We ran r2SCAN+rVV10 on F/Si(111), coverage 11.7 F nm⁻², adsorbed on the clean 2×2 adatom/rest-atom reconstruction (surface area of 1.53 nm² per cell) (remark: a rebuilt layer, which a real surface needn't reach; from a provisional projection) and found that its mean ICOHP of the intact back bonds to Si before the modification (surface Si bonded to 1 F of the added atoms) is -5.18 eV and its mean ICOHP of the intact back bonds to Si after the modification (surface Si bonded to 1 F of the added atoms) is -5.69 eV.
When HF/β-Si<sub>3</sub>N<sub>4</sub>(0001) (reconstructed, initially bare, HF coverage 9.3 nm⁻²) (surface area of 1.50 nm² per cell) is calculated with r2SCAN+rVV10 (remark: a rebuilt layer, which a real surface needn't reach; from a provisional projection), the mean ICOHP of the intact back bonds to Si before the modification (surface N bonded to 1 H of the added atoms) is -8.32 eV and the mean ICOHP of the intact back bonds to Si after the modification (surface N bonded to 1 H of the added atoms) is -8.68 eV.
We ran r2SCAN+rVV10 on a rearranged form of amorphous SiO2 with free OH, after adsorbing 1.4 HF per nm² (1.45 nm² cell) (remark: a rebuilt layer, which a real surface needn't reach; from a provisional projection; one patch of a glass that a learned potential made) and found that its mean ICOHP of the intact back bonds to Si before the modification (surface O bonded to 1 H of the added atoms) is -8.95 eV and its mean ICOHP of the intact back bonds to Si after the modification (surface O bonded to 1 H of the added atoms) is -9.34 eV.